| crystal | symmetry | case | method | remark | result |
|---|---|---|---|---|---|
| Mn6FeGaC2 | Fm-3m | - | vdW-DF-cx | - | density of states N(E) averaged over approximately E_F ± 0.2 eV 0.992 states/eV per atom; spin polarization around the Fermi energy 13.28 %; maximum site-projected spin moment 3.076 μB |
| monoclinic Hf1 Ni3 Si4 | Pm | (010) in-plane biaxial strain of -1.5% | WC | - | density of states N(E) averaged over approximately E_F ± 0.2 eV 0.404 states/eV per atom |
| orthorhombic Co1 Cu1 Ru2 Ti4 | Amm2 | - | GGA-PBEsol | - | density of states N(E) averaged over approximately E_F ± 0.2 eV 0.733 states/eV per atom |
| Zr3Ir2RhIn3 | P-62m | - | GGA-PBEsol | - | density of states N(E) averaged over approximately E_F ± 0.2 eV 0.527 states/eV per atom; shear modulus (VRH average) 54.17 GPa; VRH-averaged elastic modulus E 145.9 GPa; elastic modulus C11 243.1 GPa; elastic modulus C12 152.9 GPa; elastic modulus C13 131.2 GPa |
| Hf3Ru4Zn | R-3m | +2% biaxial strain in the (0001) plane | AM05 | - | density of states N(E) averaged over approximately E_F ± 0.2 eV 0.497 states/eV per atom |
| tetragonal Cu1 Mg1 O4 Zn2 | I-42m | at 2 GPa | GGA-PBEsol | - | density of states N(E) averaged over approximately E_F ± 0.2 eV 0.629 states/eV per atom; spin polarization around the Fermi energy -95.04 %; maximum site-projected spin moment 0.559 μB |
| tetragonal As1 Bi1 La2 | P4/mmm | at 2 GPa | HSE | - | density of states N(E) averaged over approximately E_F ± 0.2 eV 0.057 states/eV per atom |
| orthorhombic Ce1 Ni1 | Cmcm | uniaxial [010] strain of +1% | MGGAC | - | density of states N(E) averaged over approximately E_F ± 0.2 eV 2.022 states/eV per atom; mean magnitude of the group velocity on the Fermi surface 1.686 10⁵ m/s |
| orthorhombic Ca3 N1 Sb2 Sc1 | Immm | uniaxial [010] strain of -0.5% | BEEF-vdW | - | density of states N(E) averaged over approximately E_F ± 0.2 eV 0.026 states/eV per atom; ΔE vs. the undeformed cell 0.232 meV/atom; uniaxial stress (tension positive) -0.568 GPa |
| cubic Cu1 In1 Ir1 Ti1 | F-43m | (111) in-plane biaxial strain of -1.6% | r²SCAN | - | density of states N(E) averaged over approximately E_F ± 0.2 eV 0.767 states/eV per atom; mean magnitude of the group velocity on the Fermi surface 3.162 10⁵ m/s; ΔE vs. the undeformed cell 6.563 meV/atom; ⟨σ_∥⟩ (tension positive) -3.989 GPa |
| tetragonal O4 Sr2 Ta1 | I4/mmm | - | rSCAN | - | density of states N(E) averaged over approximately E_F ± 0.2 eV 0.358 states/eV per atom |
| Sc2MnAuC | P4/mmm | - | SOGGA | not the ground state | density of states N(E) averaged over approximately E_F ± 0.2 eV 0.916 states/eV per atom; spin polarization around the Fermi energy -37.36 %; m_L (most magnetic element) -0.009 μB |
| GeSeTe | Immm | at 4.5 GPa | r²SCAN+D3(BJ)-ATM | - | density of states N(E) averaged over approximately E_F ± 0.2 eV 0.208 states/eV per atom |
| Ni3Te4 | R-3m | at 15 GPa | optB88-vdW | - | density of states N(E) averaged over approximately E_F ± 0.2 eV 0.630 states/eV per atom |
| trigonal Ba1 Sn2 Sr1 Zn2 | P-3m1 | (0001) in-plane biaxial strain of -1.6% | r²SCAN | - | density of states N(E) averaged over approximately E_F ± 0.2 eV 0.235 states/eV per atom; ΔE vs. the undeformed cell 5.442 meV/atom; ⟨σ_∥⟩ (tension positive) -1.709 GPa |
| orthorhombic Hg1 Pb1 Sn1 Te3 | Imm2 | - | r²SCAN | - | density of states N(E) averaged over approximately E_F ± 0.2 eV 0.344 states/eV per atom |